{"formula": "SrCaO2", "sg": "R-3m", "xc": "r²SCAN", "calculated band gap [eV]": 3.90}
{"formula": "BaMo6Se6", "sg": "P-6", "xc": "r²SCAN", "calculated band gap [eV]": 0.00}